DFT results

When orthorhombic KAlSeTe [P222<sub>1</sub>] is calculated with LDA, the hole mass (harmonic mean over directions) is 0.544 m_e.